DFT results

crystal & system & method & remark & ¹⁷O quadrupole coupling C_Q (eQV_zz/h) [MHz] & asymmetry parameter η of the electric field gradient tensor \\
\hline
amorphous InGaZnO4 (cooled at 270 K/ps) & O atom (bonded to 1 In and 2 Zn; 3.61 Å from the defect) at interstitial H (charge -1; as a hydroxyl; nearest metals In at 2.7 Å, In at 2.8 Å, Ga at 3.2 Å, In at 3.5 Å and Zn at 3.5 Å) & DFT (r2SCAN) & such values missed their lab check; a learned potential made the glass; it may ionize in a larger cell; metals trap two of the electrons, and in HSE06 such forms are almost never as stable as charge +1 & 4.59 & 0.65 \\